Computed values

orthorhombic palladium monogermanide, (010)-oriented surface, 7.1 Å thin film
functional: PBEsol
surface energy: 1.4 J m⁻²

orthorhombic boron nitride (space group Fmm2), ultrathin sheet, layer count 4
functional: rev-vdW-DF2
directionally averaged hole effective mass (harmonic mean): 0.711 mₑ

CdI2-type cobalt(IV) oxide, ultrathin sheet, layer count 2
functional: PBE+D3(BJ)
net magnetic moment μ: 0.3 μ_B/atom

monoclinic Ta₂ScYO₈ (space group P2), neutral Sc-on-Ta antisite (Sc_Ta) (site 2 of 2), relative to the pure elements, supercell of 24 atoms
functional: PBEsol
formation energy: 4.2 eV

NbW2MoSi8 (space group Cmmm), (010) surface, 11.9 Å film
functional: PET-OMat-S (machine-learned potential)
surface energy: 2.1 J m⁻²

monoclinic Mg₅Se₂Te₃ (space group C2/m), (100)-oriented surface, 13.7 Å thin film
functional: PBE
electron affinity (EA): 4.0 eV

cubic CuIrBeLi (space group F4̄3m), (110)-oriented surface, 5.9 Å thin film
functional: PBEsol
surface energy: 1.6 J m⁻²

monoclinic TiHf₄Se₁₀ (space group C2/m), ultrathin sheet, layer count 2
functional: LDA
ionization energy: 5.7 eV

zinc telluride, (110)-oriented surface, 13.1 Å thin film
functional: HSEsol
calculated smallest direct gap: 2.348 eV
experiment: bulk ZnTe (F-43m): band gap = 2.26 eV (bulk)

NaO (space group P-62m)
functional: MACE-MPA-0+D3(BJ) (machine-learned potential)
enthalpy of formation: -1.3 eV/atom
experiment: formation enthalpy = -510.9 kJ/mol for Na2O2 (298 K)

cubic Laves phase Co₂Sc, Zr-for-Sc substitution (Zr_Sc), dopant: Zr, 25%
functional: PBE
a: 6.893 Å
⟨d⟩ from the doped site to its 16 NNs: 2.891 Å
volume change per atom: 0.089 %

orthorhombic GaIn₂Sb₃ (space group Imm2)
functional: PBE
softest optical mode frequency at q = 0 (negative if unstable): 37.05 cm⁻¹